When FeNi3 (phase not stated) is measured, the ordered moment is 2.97 μB (for Fe, ordered alloy, order about 0.9 assumed, neutron diffraction). LDA gives FeNi3 (Fm-3m) a density of states within about 0.4 eV of the Fermi level of 1.206 states/eV per atom, a spin polarisation near the Fermi level of -40.25 % and a largest spin moment on one atom of 2.606 μB.
r²SCAN gives Pt (Fm-3m) (remark: doubtful) a density of states within about 0.4 eV of the Fermi level of 1.509 states/eV per atom.